DFT results

Crystal; System; Theory; Remark; per-cell infrared absorption intensity for light polarized normal to the surface [km/mol]
dehydroxylated α-quartz SiO2(0001) with a siloxane-bridge termination; "band of the rock of CH3 bonded to N (mixed with the antisymmetric deformation of CH3 bonded to N; the highest in wavenumber of 4 such; one mode per cell) at the reacting site after the step SiMe3(NMe2) → SiMe3* + NMe2*, supercell cross-section 1.4 nm²"; r²SCAN+rVV10; "not checked against measurements; the product may have lower forms"; 23